DFT results

TaSeS in R3m, #160 by r²SCAN+rVV10 -> D(EF) 0.52 per eV per atom
MgMoRu2 in P4/mmm by r2SCAN -> D(EF) 0.50 per eV per atom
VPt₆Ag in P4/mmm, #123 by r2SCAN -> D(EF) 1.05 per eV per atom
HgBePO₄ in Pna2₁, #33 by r2SCAN -> D(EF) 0.037 per eV per atom
Sr₃Rh₄Si₄ in Immm, #71 by r2SCAN -> D(EF) 0.33 per eV per atom
SrCuMn2Se4 in Cmcm by r2SCAN -> D(EF) 0.41 per eV per atom
VFe in Pm-3m by r2SCAN -> D(EF) 0.81 per eV per atom
BaAg₂Zn₄ in I4/mmm, #139 by r2SCAN -> D(EF) 0.28 per eV per atom